Within r²SCAN, the triclinic Mg8AlSb7F40(111) surface in P1 is found to have an E_surf of 0.42 J/m2.